Task: estimate the r2SCAN-D4//ωB97X-D3(BJ) result for gaseous SiF3(OPh) (name: trifluoro(phenoxy)silane) (remark: not checked against measurements).
Answer: vertical ionization energy 8.98 eV and adiabatic ionization energy 8.61 eV

Task: estimate the transition-state theory with Eckart tunneling on r2SCAN-D4//ωB97X-D3(BJ) result for the gas-phase silylation Al(CH3)2Cl + Si2H6 → Al(SiH3)(CH3)Cl + SiH3CH3 (remark: not checked against measurements).
Answer: log10 of the rate constant in cm³ molecule⁻¹ s⁻¹ (100 °C, high-pressure limit) -33.0, log10 of the rate constant in cm³ molecule⁻¹ s⁻¹ (200 °C, high-pressure limit) -29.3, log10 of the rate constant in cm³ molecule⁻¹ s⁻¹ (300 °C, high-pressure limit) -26.8 and log10 of the rate constant in cm³ molecule⁻¹ s⁻¹ (400 °C, high-pressure limit) -25.0

Q: What does optB88-vdW//rev-vdW-DF2 give for the dissociation of adsorbed OH into adsorbed H and O on Mo(321) (remark: the same calculation in rev-vdW-DF2 missed its lab check)?
A: The activation barrier from the adsorbed reactant is 0.89 eV.

Q: What does LC-ωPBE-D3(BJ)/SMD//B3LYP-D4 give for rupture of the Si–O linkage of Si(OSiH₃)F₂-OSiH₃ (a molecular model of SiO₂) on attack by HF together with CH3COOH in water (3 further explicit waters, etchant at 1 mol/L, its parts already together, associative path) (remark: this method missed its lab check)?
A: The Gibbs energy barrier at 25 °C (largest rise from the reactants or any minimum reached first) is 41.3 kJ/mol and the log10 of the Eyring rate per bond in s⁻¹ (25 °C, 1 mol/L of preassociated etchant) is 5.6.

Task: estimate the PBEsol on rescaled r2SCAN geometries result for a substrate-free layer, 1.76 nm thick, parallel to the (111) plane of cubic Rh (space group #225) (8 atomic layers, with 8 F atoms/nm² adsorbed in an ordered layer on the top face, 300 K, current along [1-21]) (remark: not checked against measurements).
Answer: ballistic conductance per width (Fermi level shifted by -0.2 eV) 37.9 G₀/nm, ballistic conductance per width (Fermi level shifted by -0.1 eV) 37.1 G₀/nm, ballistic conductance per width (Fermi level shifted by +0.1 eV) 34.9 G₀/nm and ballistic conductance per width (Fermi level shifted by +0.2 eV) 36.5 G₀/nm

Task: estimate the LAK + Landauer transport result for NiSi (MnP-type) (101) twin GB with N interstitials (1.98 solute atoms per nm²) (remark: the same calculation in r2SCAN missed its lab check on pure metals' clean boundaries; a lower structure may exist; may not be converged).
Answer: specific resistance added to the clean boundary's 1.17 fΩ m², specific resistance 2.93 fΩ m², mean electron reflection probability 64.5 % and Landauer conductance per area 0.2202 ×10¹⁵ S/m²

Task: estimate the r2SCAN meta-GGA result for a Zn atom (bonded to 4 O; 2.74 Å from the defect) at an O vacancy (charge +2; the missing O was bonded to 1 In and 3 Zn; nearest metals Zn at 2.2 Å, Zn at 2.6 Å, In at 2.7 Å, Zn at 2.7 Å and Zn at 3.3 Å) in amorphous indium gallium zinc oxide with an atomic ratio of In:Ga:Zn = 3:1:1 (remark: such values missed their lab check; a learned potential made the glass).
Answer: quadrupole coupling C_Q of ⁶⁷Zn 25.5 MHz and field-gradient asymmetry η 0.07

Q: What does r2SCAN meta-GGA give for interstitial Ar (Arᵢ) in cubic diamond (C) (remark: the spin is unsure; a lower state may be missing)?
A: The unpaired electrons (charge +2) is 0.0, the unpaired electrons (charge +1) is 1, the unpaired electrons (charge 0) is 0.0 and the local moment on the Ar atom (charge +1, in its PAW sphere) is 0.01 μB.

Task: estimate the rev-vdW-DF2//r2SCAN+rVV10 result for the reaction [C4H7O]* + Ru(tmm)(CO)3 → [C4H7O]Ru(tmm)(CO)2* + CO (Ru(tmm)(CO)3 = tricarbonyl(trimethylenemethane)ruthenium) at a full inhibitor layer of butanal (bound by butanal → C4H7O* + H*; 3.8 per nm²), less one molecule per cell, on bare C54-TiSi2(001) (1.57 nm² cell) (remark: not checked against measurements; the slab has a lower form).
Answer: reaction energy (from the separated reactants to the separated products) 1.40 eV

Task: estimate the r2SCAN+rVV10 result for B4 Ga₀.₇₅Sc₀.₂₅N with 2.08% cation deficiency and 2.08% nitrogen deficiency in the form of charge-compensating vacancies (stress-free, one quasi-random Ga35Sc12N47 cell, single domain) (remark: this method missed its lab check).
Answer: piezoelectric constant d33 8.1 pm/V, piezoelectric constant d31 -3.1 pm/V, piezoelectric constant d15 -3.6 pm/V and piezoelectric constant d33,f of a clamped film (along c) 5.53 pm/V

Q: What does RPBE//rev-vdW-DF2 give for CO adsorbed on N/Ti-terminated TiN(100) (1.07 nm² cell) (remark: not checked against measurements)?
A: The mean adsorption energy per adsorbate (negative if bound) (0.9 per nm²) is -0.49 eV, the mean adsorption energy per adsorbate (negative if bound) (3.7 per nm²) is -0.44 eV, the mean adsorption energy per adsorbate (negative if bound) (5.6 per nm²) is -0.41 eV, the mean adsorption energy per adsorbate (negative if bound) (7.5 per nm²) is -0.38 eV, the mean adsorption energy per adsorbate (negative if bound) (9.3 per nm²) is -0.33 eV and the mean adsorption energy per adsorbate (negative if bound) (11.2 per nm²) is -0.24 eV.

Q: What does rev-vdW-DF2 give for the band of the rock of CH3 bonded to N (mixed with the rock of CH3 bonded to C; the higher in wavenumber of 2 such; 3 modes per cell) at the reacting site after the step N-H* + Hf(NEtMe)4 → N-Hf(NEtMe)3* + HNEtMe on β-Si3N4(0001) with 6.0 NH2 and 6.0 NH per nm² (1.5 nm² cell) (remark: not checked against measurements; the product may have lower forms)?
A: The infrared intensity (per cell, field normal to the surface) is 6.4 km/mol.